[r²SCAN] monoclinic K3NaC4N4 in Pm, monoclinic (remark: doubtful: the cell and its end members may not have kept one structure): ΔH_mix relative to KCN (Pnma) and NaCN (Pnma) = 5.036 meV per atom